First-principles data

According to hybrid DFT (HSE06), triclinic Ba₂VSeS₄ in P1̄ has a calculated energy band gap of 2.05 eV. According to DFT (PBE), orthorhombic Eu₂RhSi in Amm2 has a calculated energy band gap of 0.00 eV. At the HSEsol level, orthorhombic Cs₂PdAs₂ in Cmcm shows a calculated energy band gap of 1.42 eV. At the hybrid DFT (HSE06) level, orthorhombic BPS₃ in P2₁2₁2₁ shows a calculated energy band gap of 3.45 eV. At the DFT (r2SCAN) level, rhombohedral Rb₂LiMoCl₆ in R3 shows a calculated energy band gap of 2.05 eV. At the DFT (r2SCAN) level, tetragonal Re₂Ni₃Ir₄ in P4/mmm shows a calculated energy band gap of 0.00 eV. At the GW (G0W0 from r2SCAN) level, monoclinic OsAsTe in P2₁/c (start: r²SCAN) shows a calculated energy band gap of 1.66 eV. According to hybrid DFT (HSE06), orthorhombic HgP₂ in Pna2₁ has a calculated energy band gap of 1.98 eV. At the HSEsol level, NbS4 in C2/m (no spin) shows a calculated energy band gap of 1.46 eV. According to DFT (r2SCAN), monoclinic magnesium metavanadate in C2 has a calculated energy band gap of 3.17 eV. According to DFT (r2SCAN), trigonal ZnCoS₂ in P3m1 has a calculated energy band gap of 1.16 eV. At the DFT (r2SCAN) level, InBi in F-43m shows a calculated energy band gap of 0.00 eV. According to r2SCAN+D4, monoclinic bismuth(III) chloride in P2₁/m has a calculated energy band gap of 3.42 eV. At the DFT (PBE) level, triclinic sodium pyrosulphate in P1 shows a calculated energy band gap of 4.89 eV. According to hybrid DFT (HSE06), tetragonal BeSnF₄ in P4/n has a calculated energy band gap of 5.73 eV. At the hybrid DFT (HSE06) level, monoclinic Cs₂GaH₄I in P2₁/m shows a calculated energy band gap of 5.17 eV.